DFT results

## Fe₂CoPd₃ [P4/mmm], (110) facet, 5.6 Å thick layer
DFT (PBEsol) results
work function Φ: 4.77 eV

## YNiCu [Pmma], (110) facet, 9.4 Å thick layer
optPBE-vdW results
work function Φ: 3.46 eV

## Mg2Au2Ag [P4/mbm], (101) surface, 11.9 Å film
PBEsol+D3(BJ) results
work function Φ: 3.86 eV

## SrPt2Zn4 [P42/mnm], (001) surface, 10.3 Å film
HSE06 hybrid DFT results
remark: doubtful
work function Φ: 3.70 eV

## MgNi₂In [P6₃/mmc], (101̄0) facet, 7.4 Å thick layer
DFT-LDA results
work function Φ: 4.41 eV

## Ti₅WGe₂Si₂ [Cmmm], (010) facet, 8.7 Å thick layer
HISS results
work function Φ: 3.87 eV

## HfCu₄Zn₄ [I4/mmm], (110) facet, 11.9 Å thick layer
HSE12 results
work function Φ: 4.36 eV

## BiSbSeTe2, Br substituting for Te (next to 3 Bi) in a sheet, 25% Br
r2SCAN+rVV10 results
remark: doubtful
work function Φ: 4.08 eV

## Zr5Rh4Cu [P4/mmm], (110) surface, 7.0 Å film
HSE06 hybrid DFT results
work function Φ: 3.86 eV

## Mg₂NiSi [P6₃/mmc], (101̄0) facet, 3.5 Å thick layer
HSE06 hybrid DFT results
work function Φ: 2.58 eV

## Ti₂InN [R3m], (112̄0) facet, 9.1 Å thick layer
DFT (PBEsol) results
work function Φ: 3.51 eV

## Ba₄SrAu [P2₁/m], (110) facet, 10.6 Å thick layer
DFT-LDA results
work function Φ: 0.89 eV

## AgCu5 [Cmmm], (100) surface, 10.9 Å film
HSE06 hybrid DFT results
work function Φ: 4.33 eV

## LaYO₂, (112̄0) thin film, around 13 Å in thickness, indices relative to the ordered structure's axes
HSE06 hybrid DFT results
work function Φ: 2.28 eV

## NbRh [P21/m], (010) surface, 13.6 Å film
optPBE-vdW results
work function Φ: 4.69 eV

## LaAg₂Zn₂, (100) thin film, thickness ≈ 8 Å, indices referred to the ordered cell, Au substituted for the outermost Ag
HISS results
work function Φ: 3.58 eV

## V4Ni2P3, (010) film, about 10 Å thick ({10-10} on the underlying hexagonal axes), with Nb for the outermost V
DFT (PBEsol) results
work function Φ: 3.87 eV

## AuSn, (110) thin film, thickness of about 15 Å, with substitution of the outermost Au by Ag
DFT (PBEsol) results
work function Φ: 4.19 eV

## K₂AlF₆, (101̄0) thin film, thickness ≈ 10 Å, indices referred to the ordered cell, Rb substituted for the outermost K
DFT-LDA results
work function Φ: 7.47 eV

## Mn3Rh2Pt [P-3m1], (10-10) surface, 3.7 Å film
HSE06 hybrid DFT results
work function Φ: 4.28 eV

## CaMgAu₂ [R3̄m], (112̄0) facet, 7.0 Å thick layer
mBEEF results
work function Φ: 3.24 eV

## Sr₂Ga₂Ge [C2/m], (010) facet, 8.4 Å thick layer
r2SCAN meta-GGA results
work function Φ: 3.31 eV

## CoNi4 [I4/m], (110) surface, 3.9 Å film
r2SCAN+SOC results
work function Φ: 4.26 eV

## ScFe₄P₂ [P4₂/mnm], (100) facet, 10.2 Å thick layer
HISS results
remark: doubtful
work function Φ: 4.87 eV